DFT results

Task: estimate the G₀W₀@r2SCAN result for Mg2ZnTe3 in Cc, monoclinic.
Answer: bandgap calculated with G0W0 3.53 eV